r²SCAN run on CaAg₂Zn₂ (space group I4/mmm) finished: ΔE_f = -0.19 eV/atom